Relaxed structures from a DFT study of interstitial O near the interface of amorphous HfO2 on amorphous InGaZnO4

They can include metastable forms and reference structures, such as a clean host or a free molecule. Learned potentials proposed many of the starting structures, and made any amorphous part.

A periodic cell (Ga20Hf40In20O161Zn20, charge -2), relaxed in HSE06:
261
Lattice="11 0 0 0 11 0 0 0 26.3517" pbc="T T T"
O 7.911 1.04 0.046
O 6.068 8.399 0.085
In 1.71 9.319 0.257
O 4.353 5.736 0.446
O 5.16 0.101 0.492
Ga 0.858 4.337 0.726
O 3.428 8.288 0.678
In 9.556 2.128 0.912
O 10.365 5.598 0.879
Zn 5.193 2.035 1.039
O 0.176 7.974 1.13
O 7.63 9.784 1.512
Zn 6.956 7.482 1.591
O 7.17 5.411 1.699
In 4.816 9.586 1.83
O 0.726 10.3 1.844
In 9.68 9.572 1.863
Zn 7.252 0.604 2.046
In 1.856 1.042 1.954
O 0.75 2.854 2.005
O 1.822 5.39 1.968
O 3.62 2.149 2.24
Ga 8.984 5.513 2.227
In 3.612 6.618 2.213
O 6.618 2.441 2.344
O 8.762 7.457 2.307
Ga 0.623 6.772 2.473
O 9.26 0.84 2.623
O 9.215 3.659 2.644
O 5.337 7.77 2.769
O 3.169 10.436 2.841
Zn 2.923 3.787 2.913
Zn 6.163 4.23 2.967
O 1.947 7.843 3.114
O 5.814 10.879 3.371
O 4.451 4.927 3.454
O 10.428 5.927 3.623
Ga 1.571 9.628 3.587
Zn 4.172 0.909 3.765
Zn 8.086 2.476 3.841
In 0.07 3.855 3.808
O 10.277 9.321 3.912
O 1.181 0.625 4.096
O 7.609 6.054 4.54
In 9.071 7.641 4.509
In 10.15 0.403 4.604
O 1.956 4.069 4.574
In 5.752 7.263 4.754
O 3.639 6.906 4.937
Ga 6.778 10.45 4.854
O 6.681 3.364 4.966
O 7.25 8.724 4.96
O 8.1 0.785 5.161
O 10.197 2.656 5.217
O 3.647 1.711 5.423
O 1.998 9.462 5.428
In 3.569 4.917 5.554
Ga 7.193 4.864 5.89
In 1.938 0.619 6.15
Zn 5.331 2.224 6.084
Ga 2.95 8.075 6.139
O 5.853 0.179 6.264
O 5.572 5.673 6.272
O 9.891 7.531 6.42
O 10.904 10.793 6.487
O 4.703 8.569 6.674
Zn 0.327 8.833 6.819
Ga 7.698 1.121 7.035
Ga 10.623 3.087 6.971
O 0.035 4.814 7.406
O 8.28 4.935 7.361
O 1.783 7.459 7.386
O 3.228 4.53 7.544
Ga 4.742 10.25 7.454
O 0.955 1.946 7.638
O 6.459 2.386 7.636
Ga 9.707 6.131 7.564
Zn 5.457 7.036 7.676
O 9.159 2.243 7.774
O 2.983 10.659 7.773
O 8.403 10.656 7.844
Zn 1.694 5.645 8.135
In 10.292 0.411 8.467
O 7.1 7.367 8.596
O 0.46 9.592 8.821
O 5.736 10.582 8.914
In 7.796 3.553 8.957
In 7.397 9.32 9.06
Zn 1.946 2.192 9.245
O 4.425 6.448 9.164
Ga 4.124 4.525 9.253
O 10.076 6.762 9.258
Ga 2.27 9.889 9.436
Zn 5.477 1.461 9.488
O 3.879 2.668 9.518
O 6.027 4.496 9.947
Ga 10.65 8.434 10.04
O 3.776 8.974 10.003
O 2.37 5.404 10.113
O 7.183 2.009 10.261
O 2.072 0.431 10.374
O 10.135 1.122 10.402
In 6.241 6.615 10.442
O 9.019 9.565 10.362
Ga 3.174 7.176 10.477
O 8.986 4.139 10.619
O 1.528 8.124 10.751
Ga 9.62 5.921 10.919
O 1.408 2.798 11.021
O 6.438 8.783 10.972
Ga 4.911 9.844 11.247
O 4.993 0.676 11.302
In 8.366 0.68 11.317
In 3.354 1.862 11.599
O 7.943 6.403 11.614
Zn 0.562 0.599 11.683
Zn 6.832 3.419 11.703
Ga 1.739 4.457 11.719
O 10.175 7.674 11.659
O 4.526 6.741 11.773
O 0.002 5.202 11.995
O 3.556 3.951 12.122
In 8.279 8.559 12.198
In 9.859 3.311 12.423
Ga 0.866 8.156 12.616
O 0.381 9.936 12.659
O 7.981 2.207 12.853
Ga 4.5 5.289 12.851
O 7.714 10.553 12.899
O 4.392 9.456 12.971
O 10.819 1.696 13.202
O 6.207 4.561 13.174
O 2.016 6.78 13.329
O 2.698 1.074 13.402
O 1.319 4.002 13.694
Zn 7.771 5.887 13.73
O 7.406 7.767 13.874
Zn 5.734 8.539 13.881
O 9.423 4.672 14.034
O 10.686 7.757 14.128
Hf 0.261 5.825 14.239
Zn 3.227 10.374 14.187
Zn 10.437 9.796 14.33
Hf 1.386 2.169 14.434
Hf 7.426 0.884 14.524
O 4.306 5.578 14.68
O 2.059 8.921 14.901
O 5.666 2.252 15.046
Hf 3.077 7.235 15.25
O 8.961 10.751 15.246
Hf 5.669 4.231 15.359
O 0.625 0.157 15.551
O 4.848 8.216 15.575
O 8.473 2.26 15.665
O 7.368 5.137 15.689
O 6.111 10.806 15.74
O 1.705 5.79 15.796
O 2.879 2.608 15.91
O 0.122 2.68 16.004
O 10.245 5.899 16.061
Hf 9.203 4.181 16.177
O 3.334 10.808 16.163
Hf 9.964 1.023 16.476
Hf 4.557 1.276 16.527
Hf 1.446 9.679 16.735
O 7.609 7.795 16.935
Hf 6.07 9.091 17.022
O 2.537 7.793 17.223
O 10.909 8.205 17.185
O 5.412 4.26 17.327
Hf 1.777 3.214 17.545
Hf 0.686 6.356 17.471
O 10.953 4.241 17.727
O 10.309 10.503 17.803
O 8.346 4.505 17.973
O 5.905 1.467 18.059
Hf 6.819 6.051 18.123
O 5.261 7.46 18.098
Hf 9.086 8.625 18.129
O 9.367 1.861 18.282
O 3.51 2.23 18.325
O 7.611 10.037 18.327
O 2.224 10.177 18.465
O 2.155 5.064 18.58
O 4.991 9.978 18.599
O 1.06 1.827 18.737
Hf 3.598 8.454 19.05
Hf 5.268 3.204 19.162
O 8.19 7.09 19.25
Hf 9.827 3.642 19.282
O 10.643 6.125 19.35
Hf 9.874 0.336 19.644
Hf 6.329 0.217 19.708
Hf 2.64 0.765 19.729
O 5.891 5.228 19.711
O 1.734 7.698 19.747
O 10.039 9.007 19.949
O 6.883 2.485 20.206
O 4.619 1.239 20.422
Hf 1.406 5.69 20.375
O 8.701 4.684 20.559
O 8.183 0.011 20.711
O 0.625 0.115 20.693
O 0.434 3.974 20.734
O 4.308 7.558 20.73
O 3.041 9.864 20.684
O 9.783 2.088 20.76
O 4.207 3.799 20.811
Hf 9.292 6.586 20.935
Hf 0.867 9.054 21.048
O 2.325 1.97 21.407
O 6.038 9.916 21.482
Hf 4.689 5.684 21.593
Hf 7.522 3.561 21.762
O 0.182 6.992 21.771
Hf 0.435 2.205 21.886
O 7.971 7.786 21.873
O 2.56 5.873 22
Hf 4.158 2.304 22.34
O 6.522 5.221 22.304
Hf 4.234 9.2 22.294
Hf 7.956 9.741 22.335
O 2.115 8.635 22.642
O 10.11 9.538 22.573
O 4.064 0.207 22.874
O 6.186 2.412 22.914
O 8.948 5.589 22.877
O 5.124 7.382 23.147
O 8.74 2.871 23.231
O 4.175 4.258 23.23
Hf 1.548 6.913 23.447
O 0.64 0.795 23.481
O 0.418 3.368 23.543
Hf 7.252 6.729 23.587
O 8.527 0.125 23.958
O 7.303 8.775 24.085
O 3.268 2.101 24.32
Hf 9.704 4.39 24.344
Hf 10.408 10.405 24.367
O 3.978 9.258 24.533
O 6.129 0.304 24.608
Hf 7.361 1.951 24.561
O 0.099 6.002 24.608
O 2.965 6.31 24.702
Hf 4.128 0.229 24.898
O 5.902 5.827 24.919
O 0.617 8.626 24.906
Hf 1.21 2.044 25.028
Hf 3.992 4.346 25.189
O 8.494 6.375 25.259
Hf 4.58 7.402 25.341
O 8.223 3.597 25.565
O 5.537 3.088 25.79
Hf 7.284 10.003 25.776
O 10.791 0.794 25.921
O 10.729 3.321 25.948
Hf 10.159 7.271 25.861
O 9.306 9.256 25.89
O 2.245 3.685 26.019
O 2.373 0.376 26.134
Zn 6.818 4.757 26.27

A periodic cell (Ga20Hf40In20O161Zn20, charge +2, net moment 2 μB), relaxed in HSE06:
261
Lattice="11 0 0 0 11 0 0 0 26.3517" pbc="T T T"
O 7.828 1.029 0.061
O 6.002 8.393 0.117
In 1.703 9.331 0.243
O 5.157 0.082 0.457
O 4.277 5.717 0.493
Ga 0.902 4.368 0.715
O 3.389 8.253 0.716
In 9.464 2.178 0.858
O 10.409 5.639 0.925
Zn 5.239 2.022 1.004
O 0.165 8.021 1.106
O 7.634 9.757 1.526
Zn 6.993 7.55 1.612
O 7.173 5.441 1.705
In 4.809 9.579 1.81
O 0.728 10.337 1.835
In 1.885 1.059 1.913
O 1.915 5.476 1.897
In 9.692 9.587 1.864
O 0.893 2.941 2.041
Zn 7.262 0.583 2.068
O 3.667 2.139 2.201
Ga 8.989 5.523 2.273
O 8.795 7.46 2.334
O 6.636 2.429 2.353
Ga 0.603 6.768 2.402
In 3.575 6.714 2.494
O 9.248 0.88 2.635
O 9.247 3.667 2.628
Zn 2.904 3.775 2.848
O 5.371 7.786 2.805
O 3.174 10.435 2.832
Zn 6.183 4.209 2.906
O 1.868 7.849 3.174
O 4.484 4.872 3.432
O 5.844 10.853 3.39
O 10.47 5.929 3.636
Ga 1.552 9.651 3.578
Zn 4.219 0.925 3.713
Zn 8.136 2.47 3.83
In 0.102 3.863 3.815
O 10.325 9.333 3.922
O 1.198 0.638 4.097
In 9.168 7.618 4.536
In 10.178 0.402 4.604
O 1.998 4.096 4.562
O 7.71 6.014 4.551
In 5.869 7.238 4.763
Ga 6.843 10.405 4.836
O 3.715 6.86 4.851
O 6.77 3.308 5.034
O 7.345 8.692 4.991
O 8.168 0.705 5.231
O 10.216 2.655 5.216
O 3.739 1.711 5.398
O 2.048 9.453 5.422
In 3.689 4.83 5.486
Ga 7.284 4.836 5.901
Ga 3.002 8.029 6.046
In 2.01 0.632 6.072
Zn 5.428 2.172 6.075
O 5.972 0.096 6.32
O 5.656 5.663 6.27
O 9.929 7.499 6.497
O 10.956 10.73 6.503
O 4.755 8.481 6.655
Zn 0.395 8.78 6.784
Ga 10.638 3.057 6.964
Ga 7.729 0.987 7.082
O 1.872 7.41 7.338
O 8.325 4.911 7.429
Ga 4.85 10.148 7.432
O 3.347 4.452 7.49
O 0.053 4.769 7.475
O 0.999 1.913 7.599
O 6.477 2.248 7.711
Ga 9.755 6.114 7.651
Zn 5.542 6.993 7.699
O 3.109 10.705 7.674
O 9.199 2.167 7.783
Zn 1.78 5.558 7.965
O 8.428 10.607 8.081
In 10.375 0.369 8.419
O 7.159 7.308 8.697
In 7.822 3.445 8.936
O 0.527 9.493 8.888
O 5.707 10.38 9.018
Zn 2.069 2.175 9.14
Ga 4.236 4.454 9.179
O 4.521 6.367 9.199
Ga 2.32 9.946 9.184
In 7.511 9.215 9.25
O 10.191 6.715 9.409
Zn 5.518 1.341 9.469
O 3.957 2.62 9.538
O 3.604 8.825 9.857
O 6.116 4.45 9.954
O 2.402 5.304 9.982
Ga 10.843 8.357 10.216
O 2.199 0.391 10.274
O 7.163 1.949 10.307
O 10.118 0.872 10.395
Ga 3.136 7.043 10.368
In 6.316 6.521 10.5
O 9.009 3.963 10.663
O 9.173 9.085 10.685
O 1.368 2.676 10.925
Ga 9.628 5.686 10.851
O 1.454 7.812 11.022
Ga 4.742 9.775 11.027
O 6.312 8.721 11.08
O 4.997 0.542 11.324
In 8.368 0.707 11.381
Zn 0.676 0.56 11.517
Ga 1.721 4.359 11.5
In 3.398 1.789 11.581
O 8.144 6.454 11.622
Zn 6.888 3.37 11.701
O 4.474 6.668 11.808
O 0.084 5.218 11.905
O 3.477 3.881 12.081
In 9.983 3.204 12.511
In 8.061 8.607 12.46
O 0.544 9.836 12.529
O 3.693 9.214 12.654
Ga 1.819 8.534 12.792
O 8.095 2.225 12.881
Ga 4.447 5.159 12.856
O 7.741 10.613 12.969
O 6.17 4.495 13.103
O 10.941 1.491 13.178
O 10.364 7.332 13.223
Zn 5.151 8.004 13.332
O 2.85 0.983 13.418
O 1.258 3.857 13.565
Zn 7.756 5.794 13.627
O 2.036 6.793 13.561
O 6.915 7.536 13.731
O 9.73 8.227 13.934
O 9.479 4.643 13.955
Zn 10.627 10.589 14.005
Hf 0.419 5.601 14.169
Zn 3.376 10.313 14.339
Hf 1.563 2.077 14.476
Hf 7.552 0.987 14.614
O 4.278 5.555 14.67
O 1.919 8.896 14.899
O 5.791 2.306 15.067
O 4.648 8.296 15.222
O 9.195 10.979 15.238
Hf 5.696 4.277 15.366
Hf 3.007 7.137 15.418
O 0.84 0.294 15.587
O 7.377 5.224 15.568
O 8.584 2.402 15.726
O 2.999 2.637 15.838
O 6.347 10.88 15.787
O 0.265 2.797 15.914
O 1.725 5.546 15.888
O 10.3 6.018 15.851
Hf 9.166 4.336 16.162
O 3.796 10.678 16.175
Hf 4.664 1.375 16.55
Hf 10.127 1.22 16.58
Hf 5.711 9.167 16.738
Hf 1.157 9.629 16.814
O 7.375 8.097 16.987
O 2.276 7.795 17.22
O 10.696 8.195 17.208
O 5.431 4.317 17.311
Hf 1.803 3.367 17.448
Hf 0.557 6.354 17.481
O 10.844 4.311 17.638
O 4.934 7.423 17.809
O 10.429 10.582 17.805
O 8.274 4.716 17.917
O 5.902 1.503 18.097
Hf 6.664 6.186 18.14
Hf 8.941 8.754 18.177
O 9.346 1.989 18.295
O 3.509 2.328 18.265
O 2.247 10.226 18.318
O 1.066 1.909 18.526
O 2.057 5.144 18.587
O 5.117 9.893 18.604
O 7.94 10.432 18.618
Hf 3.497 8.501 19.041
Hf 5.235 3.263 19.167
O 8.042 7.206 19.235
Hf 9.768 3.807 19.301
O 10.543 6.101 19.334
Hf 9.605 0.439 19.64
Hf 2.546 0.843 19.637
O 5.767 5.363 19.691
O 1.626 7.772 19.748
Hf 6.281 0.235 19.791
O 9.923 8.898 20.003
O 6.826 2.578 20.218
O 4.543 1.279 20.378
Hf 1.33 5.758 20.406
O 8.578 4.805 20.537
O 0.465 0.173 20.586
O 2.957 9.945 20.617
O 0.386 4.006 20.705
O 4.24 7.624 20.688
O 9.663 2.212 20.753
O 4.14 3.843 20.77
Hf 9.211 6.703 20.919
O 8.073 0.179 20.964
Hf 0.733 9.131 21.064
O 2.24 1.987 21.336
O 5.958 9.916 21.488
Hf 4.624 5.73 21.574
Hf 7.512 3.595 21.793
O 0.109 6.994 21.783
Hf 0.352 2.21 21.855
O 7.876 7.802 21.927
O 2.513 5.939 22.003
Hf 4.102 2.313 22.272
O 6.435 5.231 22.325
Hf 4.133 9.236 22.255
Hf 7.867 9.776 22.419
O 2.038 8.679 22.607
O 10.049 9.552 22.581
O 3.983 0.23 22.844
O 6.122 2.441 22.897
O 8.863 5.574 22.895
O 5.044 7.384 23.149
O 4.096 4.278 23.154
O 8.677 2.869 23.28
O 0.594 0.813 23.456
O 0.366 3.378 23.519
Hf 1.493 6.961 23.466
Hf 7.184 6.724 23.592
O 8.48 0.097 24.023
O 7.214 8.749 24.137
O 3.263 2.153 24.289
Hf 9.69 4.382 24.34
Hf 10.374 10.419 24.381
O 3.894 9.285 24.523
O 6.088 0.283 24.553
Hf 7.27 1.964 24.575
O 0.033 6.029 24.593
O 2.91 6.322 24.75
Hf 4.096 0.264 24.868
O 0.588 8.63 24.899
Hf 1.172 2.068 25.008
O 5.766 5.802 25.018
Hf 3.997 4.266 25.078
O 8.418 6.338 25.307
Hf 4.494 7.471 25.314
O 8.259 3.549 25.641
O 5.552 3.045 25.718
Hf 7.239 10.011 25.791
O 10.741 0.836 25.908
Hf 10.112 7.284 25.872
O 9.27 9.247 25.888
O 10.751 3.358 25.967
O 2.259 3.698 25.984
O 2.343 0.403 26.103
Zn 6.977 4.859 26.233

A periodic cell (Ga20Hf40In20O160Zn20), relaxed in r2SCAN:
260
Lattice="11 0 0 0 11 0 0 0 26.3517" pbc="T T T"
O 7.901 1.033 0.06
O 6.069 8.395 0.086
In 1.724 9.322 0.235
O 4.373 5.722 0.445
O 5.191 0.086 0.474
Ga 0.858 4.352 0.72
O 3.443 8.28 0.68
In 9.539 2.154 0.919
O 10.356 5.599 0.872
Zn 5.234 2.024 1.012
O 0.212 7.967 1.117
O 7.627 9.771 1.528
Zn 7.006 7.529 1.588
O 7.189 5.441 1.705
In 4.837 9.581 1.832
O 0.739 10.299 1.849
In 1.878 1.047 1.919
In 9.693 9.567 1.878
O 0.764 2.86 1.995
O 1.842 5.392 1.963
Zn 7.272 0.589 2.068
O 3.659 2.151 2.198
In 3.644 6.615 2.224
Ga 8.999 5.527 2.255
O 8.803 7.473 2.323
O 6.645 2.419 2.35
Ga 0.656 6.782 2.474
O 9.268 0.838 2.652
O 9.228 3.667 2.661
Zn 2.921 3.782 2.844
O 5.384 7.763 2.765
O 3.193 10.457 2.836
Zn 6.215 4.204 2.912
O 1.984 7.839 3.135
O 4.507 4.867 3.407
O 5.846 10.865 3.396
O 10.472 5.941 3.645
Ga 1.595 9.627 3.574
Zn 4.228 0.942 3.728
In 0.097 3.846 3.81
Zn 8.139 2.453 3.858
O 10.355 9.299 3.941
O 1.205 0.649 4.09
O 1.997 4.038 4.55
O 7.719 6.009 4.545
In 10.189 0.382 4.627
In 9.171 7.612 4.57
In 5.847 7.22 4.722
O 3.717 6.841 4.888
Ga 6.832 10.415 4.857
O 6.759 3.316 5.012
O 7.334 8.695 4.992
O 8.161 0.738 5.211
O 10.197 2.653 5.229
O 3.732 1.748 5.395
O 2.072 9.467 5.41
In 3.706 4.808 5.454
Ga 7.297 4.829 5.906
Ga 3.012 8.038 6.047
In 2.007 0.632 6.081
Zn 5.415 2.203 6.089
O 5.943 0.155 6.301
O 5.662 5.634 6.261
O 9.924 7.517 6.549
O 10.968 10.734 6.523
O 4.759 8.549 6.627
Zn 0.39 8.797 6.861
Ga 10.65 3.087 6.969
Ga 7.749 1.07 7.069
O 3.319 4.402 7.441
O 8.342 4.904 7.422
O 1.881 7.45 7.363
Ga 4.816 10.209 7.434
O 0.062 4.806 7.456
O 1.01 1.933 7.581
Zn 5.565 7.045 7.605
O 6.495 2.322 7.701
Ga 9.732 6.13 7.716
O 3.067 10.714 7.722
O 9.223 2.208 7.813
Zn 1.791 5.582 7.912
O 8.458 10.657 7.985
In 10.396 0.385 8.479
O 7.187 7.307 8.588
O 0.508 9.491 8.905
In 7.877 3.503 8.992
O 5.746 10.478 8.964
Zn 2.101 2.106 9.108
Ga 4.281 4.48 9.064
O 4.491 6.418 9.055
In 7.477 9.248 9.105
Ga 2.322 9.898 9.276
Zn 5.554 1.393 9.461
O 3.967 2.651 9.529
O 10.114 6.666 9.478
O 6.083 4.46 9.862
O 2.414 5.36 9.876
O 3.728 8.905 9.924
Ga 10.724 8.326 10.227
O 2.188 0.382 10.304
O 7.229 1.953 10.304
Ga 3.178 7.117 10.323
In 6.253 6.564 10.401
O 10.176 1.007 10.455
O 9.104 9.322 10.481
O 8.987 4.036 10.783
O 1.386 2.669 10.861
O 1.511 7.909 10.873
O 6.455 8.758 11.008
Ga 9.651 5.798 11.127
Ga 4.884 9.791 11.168
O 5.072 0.619 11.321
In 8.375 0.56 11.307
Ga 1.737 4.379 11.278
In 3.421 1.855 11.548
Zn 0.721 0.55 11.617
O 7.92 6.347 11.626
Zn 6.889 3.33 11.728
O 4.459 6.668 11.669
O 0.173 4.974 12.033
O 10.233 7.455 12.124
O 3.288 3.935 12.229
In 8.272 8.439 12.304
In 9.939 3.099 12.51
O 0.314 9.845 12.572
Ga 0.988 8.173 12.681
Ga 4.408 5.242 12.774
O 7.997 2.083 12.907
O 4.294 9.295 12.867
O 8.144 10.471 13.044
O 6.038 4.413 13.071
O 2.698 0.915 13.215
O 10.886 1.444 13.287
O 1.788 6.748 13.525
Zn 7.541 5.728 13.618
Zn 5.583 8.338 13.828
O 9.352 4.664 13.872
O 7.269 7.635 13.911
Zn 10.107 10.61 13.889
Zn 3.268 10.243 14.145
O 1.054 3.586 14.168
Hf 0.401 5.38 14.211
Hf 7.424 1.028 14.639
O 4.228 5.729 14.566
Hf 1.586 1.701 14.671
O 1.893 8.894 14.859
O 5.822 2.289 15.171
Hf 2.966 7.255 15.337
O 0.385 0.011 15.389
Hf 5.235 4.191 15.472
O 7.072 5.1 15.538
O 8.79 10.892 15.5
O 8.66 2.454 15.648
O 4.676 8.357 15.562
O 5.969 10.833 15.709
O 2.985 0.244 15.835
O 3.373 2.965 15.85
O 10.217 6.021 15.792
O 1.745 5.652 15.889
Hf 8.893 4.454 16.063
Hf 4.588 1.267 16.55
O 0.722 2.158 16.459
Hf 9.967 1.137 16.6
Hf 1.183 9.676 16.741
O 7.526 7.819 16.954
Hf 6 9.138 16.999
O 2.361 7.864 17.225
O 10.732 8.209 17.151
O 5.318 4.426 17.425
Hf 0.532 6.337 17.409
O 10.848 4.258 17.451
Hf 1.888 3.365 17.568
O 8.25 4.701 17.913
O 10.331 10.582 17.858
O 5.933 1.574 18.066
O 5.137 7.569 18.085
Hf 6.7 6.141 18.196
Hf 8.975 8.689 18.184
O 3.475 2.189 18.27
O 7.518 10.102 18.344
O 2.134 10.361 18.324
O 9.341 1.933 18.355
O 4.86 10.145 18.436
O 2.047 5.189 18.583
Hf 3.48 8.579 19.039
O 1.074 2.312 19.08
Hf 5.238 3.262 19.216
Hf 9.939 3.748 19.245
O 10.563 6.091 19.273
O 8.105 7.177 19.304
Hf 6.275 0.297 19.721
Hf 9.783 0.42 19.726
Hf 2.564 0.885 19.738
O 1.615 7.837 19.741
O 5.802 5.331 19.774
O 9.946 9.092 19.962
O 6.828 2.538 20.242
O 4.568 1.305 20.404
O 8.637 4.698 20.442
Hf 1.374 5.838 20.398
O 2.991 9.964 20.626
O 0.57 0.202 20.662
O 4.207 7.631 20.686
O 8.103 0.1 20.763
O 9.72 2.208 20.803
O 4.117 3.843 20.802
O 0.345 4.173 20.847
Hf 9.246 6.562 20.938
Hf 0.759 9.148 21.096
O 5.99 9.917 21.429
O 2.316 1.989 21.499
Hf 4.662 5.739 21.603
Hf 7.608 3.572 21.789
O 0.12 7.053 21.754
Hf 0.425 2.329 21.885
O 7.978 7.792 21.897
O 2.534 5.947 22.01
O 6.509 5.211 22.287
Hf 4.181 9.227 22.266
Hf 4.158 2.352 22.36
Hf 7.903 9.754 22.354
O 2.076 8.698 22.62
O 10.088 9.587 22.551
O 8.917 5.509 22.822
O 4.056 0.227 22.857
O 6.2 2.449 22.912
O 5.098 7.383 23.097
O 4.158 4.302 23.229
O 8.76 2.859 23.31
O 0.587 0.849 23.46
Hf 1.525 6.971 23.475
O 0.442 3.431 23.565
Hf 7.232 6.714 23.569
O 8.501 0.111 23.974
O 7.242 8.777 24.08
O 3.289 2.127 24.334
Hf 9.694 4.409 24.39
Hf 10.385 10.444 24.374
O 3.959 9.259 24.516
O 6.12 0.319 24.584
Hf 7.327 1.99 24.596
O 0.076 6.032 24.593
O 2.939 6.346 24.716
Hf 4.127 0.236 24.883
O 5.889 5.835 24.902
O 0.6 8.637 24.884
Hf 1.207 2.058 25.017
Hf 3.996 4.346 25.197
O 8.496 6.353 25.216
Hf 4.577 7.414 25.335
O 8.229 3.611 25.644
O 5.568 3.083 25.764
Hf 7.264 10.017 25.777
O 10.795 0.795 25.932
O 10.737 3.321 25.945
Hf 10.146 7.289 25.866
O 9.287 9.253 25.89
O 2.251 3.697 26.023
O 2.379 0.381 26.119
Zn 6.819 4.808 26.276
